[r²SCAN] ferroelectric lithium tantalate (space group R3c), Mg_Li defect, 1 in 8: substitutional energy = 0.5 eV
[r²SCAN] ordered Ta1.5Nb1.5CB2 (space group P-3m1), O_C defect, 1 in 6: substitutional energy = -3.1 eV
[r²SCAN] Au4In2Rb (space group I4/mcm), Cs_Rb defect, 1 in 4: substitutional energy = 0.2 eV
[SevenNet-l3i5 (machine-learned potential)] AgGeSc (space group P31m), Al_Ge defect (next to 6 Ag and 3 Sc), 1 in 18: substitutional energy = 0.2 eV
[PBE] α-Si3N4 (space group P31c), Ga substituting for Si (site 2 of 2), 1 in 12: substitutional energy = 3.6 eV
[r2SCAN+D3(BJ)-ATM] sodium octafluoroprotactinate(V) (space group I4/mmm), Ba_Na defect (site 1 of 2), 1 in 6 (remark: doubtful: it includes the strain energy of another functional's geometry): substitutional energy = -1.6 eV
[PET-MAD-S 1.6 (machine-learned potential)] B2 NiAl (space group Pm-3m), Hg substituting for Al, 1 in 16: substitutional energy = 2.1 eV
[PBE] ordered Ge0.375Si0.625 (space group P1), Al_Ge defect (site 1 of 3), 1 in 12: substitutional energy = 0.6 eV
[LDA] AgCsO (space group I4/mmm), Cl_O defect, 1 in 12 (remark: doubtful: it includes the strain energy of another functional's geometry): substitutional energy = 1.4 eV
[revPBE] germanium, Sb_Ge defect, 1 in 32 (remark: doubtful: it includes the strain energy of another functional's geometry): substitutional energy = 0.7 eV
[PBE] ordered Si0.25Ge0.75 (space group P-4m2), P_Si defect, 1 in 8 (remark: doubtful: it includes the strain energy of another functional's geometry): substitutional energy = 0.5 eV
[vdW-DF-C09] ordered Ga0.75Al0.25P (space group Amm2), Ge_P defect (next to 4 Ga), 1 in 16 (remark: doubtful: it includes the strain energy of another functional's geometry): substitutional energy = 1.5 eV
[PBE] SSeSi, I_Se defect in a sheet, 1 in 12 (remark: doubtful): substitutional energy = 0.4 eV
[PBEsol] In2GaSb3 (space group P3m1), Hf substituting for In (site 2 of 2), 1 in 8: substitutional energy = 1.2 eV
[r2SCAN+SOC] CuPt-ordered GaAs0.5Sb0.5 (space group R3m), Ge_As defect, 1 in 7 (remark: doubtful: it includes the strain energy of another functional's geometry): substitutional energy = 0.9 eV
[LDA] Cr3Ge2 (space group P-6m2), Si substituting for Ge (3-fold site), 1 in 12 (remark: doubtful: it includes the strain energy of another functional's geometry): substitutional energy = -0.4 eV
[PET-OMat-S (machine-learned potential)] MoS4Ti (space group P-6m2), As_S defect (next to 3 Mo), 1 in 16 (remark: doubtful: it includes the strain energy of another functional's geometry): substitutional energy = 1.6 eV
[WC] ordered W0.25Mo0.75Se0.5Te1.5 (space group Imm2), Sb_Se defect, 1 in 4 (remark: doubtful: it includes the strain energy of another functional's geometry): substitutional energy = 1.7 eV
[MACE-MPA-0 (machine-learned potential)] MoPt2Si3 (space group Pmc21), Al_Si defect (next to 2 Mo, 4 Pt and 2 Si), 1 in 12: substitutional energy = -0.2 eV
[r²SCAN] L21 AlFe2Mn, Co_Fe defect, 1 in 16 (remark: not the ground state; doubtful): substitutional energy = -0.7 eV
[PBEsol] magnesia (space group P42/mnm), Cu_Mg defect, 1 in 16 (remark: doubtful: it includes the strain energy of another functional's geometry): substitutional energy = 4.6 eV
[PBEsol] CoMoTi (space group Ima2), Ni_Co defect, 1 in 8: substitutional energy = 0.0 eV
[PBE+D3(BJ)] ordered Al0.5Ga0.5As (space group P4/mmm), Si_Al defect, 1 in 8 (remark: doubtful: it includes the strain energy of another functional's geometry): substitutional energy = 0.7 eV
[MACE-MPA-0 (machine-learned potential)] Ir2Pd (space group I4/mmm), In_Ir defect, under -0.8% of biaxial strain in the (001) plane, 1 in 18: substitutional energy = -0.1 eV
[PBEsol] WGeSi (space group Cm), As substituting for Si (next to 5 Ge and 5 W), 1 in 12: substitutional energy = 1.0 eV
[LDA] Cu7InO4 (space group C2/m), N_O defect (3-fold site), 1 in 8 (remark: doubtful: it includes the strain energy of another functional's geometry): substitutional energy = 2.6 eV
[PET-MAD-S 1.6 (machine-learned potential)] ordered Zr0.5Ti0.5C (space group R-3m), Na_Zr defect, 1 in 7: substitutional energy = 6.6 eV
[r²SCAN] YScInN3 (space group P3m1), Pb substituting for In, 1 in 4: substitutional energy = 2.6 eV
[PET-OMat-S (machine-learned potential)] Ag3CdSnZn3 (space group Pmm2), Ga_Sn defect, 1 in 4: substitutional energy = 0.1 eV
[SevenNet-l3i5 (machine-learned potential)] ordered Sn0.125Si0.375Ge0.5 (space group P3m1), As_Ge defect (site 3 of 4), 1 in 16: substitutional energy = 0.2 eV
[MACE-MPA-0 (machine-learned potential)] HfZr4N5 (space group C2/m), C substituting for N (site 2 of 3), 1 in 15: substitutional energy = 1.2 eV
[PET-OMAD-S (machine-learned potential)] InScN2 (space group P4/mmm), Ca substituting for Sc, 1 in 8: substitutional energy = 2.4 eV